Simulation summary

Calculations on HO–Si–O–Si–CN dimers at −1% strain with VASP (PBE, half hole) yield a N 1s shift of -0.79 eV, a Si 2p shift of the left atom of 1.44 eV and a Si 2p shift of the right atom of 1.53 eV.